DFT results

Compound  Space group  Case  Method  Computed band gap [eV]
InRhO3  Pnma  (001) surface, 7.9 Å film  HSE03  1.7